* Ru-doped Σ7 (321)[-111] symmetric tilt grain boundary in bcc Mo, solute concentration at the boundary of 1 atom/0.93 nm²: r²SCAN (remark: only its sign was checked against measurements) ΔW<sub>sep</sub> per solute atom (Rice-Wang), solute at the most stable site of either fracture surface, negative for embrittlement 0.09 eV, segregation-induced change in ideal work of fracture per unit area, solute at its most stable site on either fracture surface 0.02 J/m2
* Si at the Σ11 (113)[1-10] symmetric tilt grain boundary of fcc Rh, solute concentration at the boundary of 1 atom/0.84 nm²: GGA-PBEsol (remark: only its sign in r2SCAN was checked against measurements) Rice-Wang ΔW<sub>sep</sub> per solute, no solute migration to a better surface site after cleavage (< 0 embrittling) -0.56 eV